ordered SnS<sub>1.5</sub>Se<sub>0.5</sub> (R-3m) by MACE-MPA-0+D3(BJ) (machine-learned potential) => elastic tensor component C<sub>44</sub> 26.29 GPa, Poisson's ratio (Voigt–Reuss–Hill average) 0.256, longitudinal sound velocity v<sub>l</sub> (polycrystalline) 4.200 km s⁻¹, aggregate shear-wave velocity V<sub>S</sub> 2.405 km s⁻¹, Debye temperature (elastic) 277.8 K
ordered InTe<sub>0.5</sub>Se<sub>0.5</sub> (P4/mmm) by DFT (LDA) => bulk modulus B<sub>0</sub> 57 GPa
BaSr<sub>2</sub>Ti<sub>3</sub>O<sub>9</sub> (P-3m1), chlorine on the oxygen site (Cl<sub>O</sub>) (site 2 of 2), 1/18 substitution by DFT-PBE (remark: doubtful) => total spin magnetic moment of the cell 0.111 Bohr magnetons, maximum atom-resolved spin moment 0.026 Bohr magnetons
Cu2WS2Se2 (Fmm2), sheet, 2 layers by PBE+D3(BJ) => energy of cleavage 0.45 J/m²
MgAg<sub>3</sub> (I4/mmm), (100) face, 10.2 Å thin film by revPBE+D3(BJ) => N(E) within ~0.2 eV of E<sub>F</sub> 0.379 states/eV per atom
Ga<sub>2</sub>AlAs<sub>3</sub> (Imm2), (010) face, 18.1 Å thin film by PBE+rVV10L (remark: doubtful: it includes the strain energy of another functional's geometry) => surface formation energy 0.71 J/m²
Sn3SSeTe (P3m1), (11-20) surface, 8.5 Å film by MACE-MPA-0 (machine-learned potential) => surface formation energy 0.12 J/m²
potassium phosphide (P6<sub>3</sub>/mmc), (0001) face, 10.1 Å thin film by PW91 (remark: doubtful: it includes the strain energy of another functional's geometry) => surface formation energy 0.21 J/m²
FeNi<sub>2</sub>O<sub>4</sub> (Fd-3m) by rSCAN (remark: doubtful) => N(E) within ~0.4 eV of E<sub>F</sub> 0.734 states/eV per atom
GaAl2Sb3 (P3m1), (11-20) surface, 8.7 Å film by DFT-PBEsol => electron affinity 4.16 eV
ordered Cd<sub>0.5</sub>Zn<sub>0.5</sub>Se (P3m1) by DFT-PBEsol => volume 25.2 A^3/atom
YAl<sub>2</sub>Si<sub>2</sub> (P-3m1), (11-20) face, 8.4 Å thin film by DFT-PBEsol => work function 4.03 eV
In5GaAs2N4 (Cm) by DFT-PBE => average distance between As and its 4 nearest neighbours 2.577 Å, average distance between N and its 4 nearest neighbours 2.198 Å
ordered GaTe<sub>0.5</sub>Se<sub>0.5</sub> (P-3m1), ultrathin sheet, 2L by LAK => electron affinity 4.03 eV
BaSrTi2O6 (Cm), Fe substituting for Ti (site 1 of 2), 1 in 6 by DFT-PBEsol => energy of substitution 6.36 eV
BiYO<sub>2</sub>Te (I4mm), (100) face, 3.9 Å thin film by DFT-PBEsol => electron affinity 2.75 eV
Cu<sub>3</sub>Sn (P6<sub>3</sub>/mmc), (0001) face, 8.6 Å thin film by DFT-PBE => surface formation energy 0.87 J/m²
WMo<sub>2</sub> (P-3m1), (11-20) face, 9.0 Å thin film by DFT-PBE (remark: doubtful) => N(E) within ~0.2 eV of E<sub>F</sub> 0.849 states/eV per atom
In<sub>3</sub>Ga<sub>3</sub>P<sub>3</sub>SbAs<sub>2</sub> (Cm) by DFT-PBEsol => crystal density 5.091 g/cm³, ⟨d<sub>NN</sub>⟩ 2.475 Å, unit-cell parameter a 21.41 Å, b 4.101 Å, lattice constant c 6.821 Å, β angle of the conventional unit cell 90.02 deg
TiPBr, neutral phosphorus antisite on the titanium site (P<sub>Ti</sub>) in a sheet, supercell of 36 atoms by DFT-r2SCAN (remark: doubtful) => electron affinity 4.67 eV
wurtzite tin carbide, (11-20) face, 10.7 Å film with H-terminated surfaces by HSE06@PBE => VBM depth below vacuum 5.00 eV
PtRu<sub>2</sub>GaAl<sub>2</sub> (Cmmm), (100) face, 8.5 Å thin film by r²SCAN+rVV10+SOC => DOS at the Fermi level 0.484 states/eV per atom
A15 Nb3Sn (Pm-3n) by WC => N(E) within ~0.4 eV of E<sub>F</sub> 1.210 states/eV per atom
Ge<sub>2</sub>BiSbTe<sub>5</sub> (Cm), (010) face, 6.2 Å thin film by DFT-HSE06 (remark: doubtful: differences from other cells or methods may come from unequal k-meshes, smearings or other settings) => calculated E<sub>g</sub> (direct) 1.133 eV
copper aluminum ditelluride (R-3m), neutral copper antisite on the aluminum site (Cu<sub>Al</sub>), supercell of 28 atoms by DFT-PBEsol => N(E) within ~0.4 eV of E<sub>F</sub> 0.450 states/eV per atom
ordered InSe<sub>0.75</sub>S<sub>0.25</sub> (P3m1), lead on the indium site (Pb<sub>In</sub>) (site 4 of 4), biaxial ε<sub>∥</sub> = +1% on (0001), 6.25% Pb by PBE+D3(BJ) (remark: doubtful: the moment doesn't fit the electron count, so bands are partly filled on this k-mesh) => total spin magnetic moment of the cell 0.557 Bohr magnetons, maximum atom-resolved spin moment 0.080 Bohr magnetons
Sn2SbCl (R-3m), (11-20) surface, 4.5 Å film by DFT-PBE => VBM depth below vacuum 4.39 eV
o-hafnium oxide (Pca2<sub>1</sub>), (100) face, 10.5 Å thin film by DFT-HSE06 => VBM depth below vacuum 8.15 eV
ZrTaIr2Si2 (Pmn21) by DFT-r2SCAN => formation enthalpy -1.02 eV per atom
Pb<sub>2</sub>CGe (R3m), (11-20) face, 4.1 Å thin film by MACE-MPA-0 (machine-learned potential) => surface formation energy 0.47 J/m²
h-magnesium oxide (P6<sub>3</sub>/mmc), (11-20) face, 5.2 Å thin film by PBE+D4 => electron affinity 2.28 eV; vs observed: MgO (rocksalt, Fm-3m): electron affinity = 0.85 eV (300 K)
Rb2CO3 (P63/mcm), (10-11) surface, 6.1 Å film by revPBE => VBM depth below vacuum 2.94 eV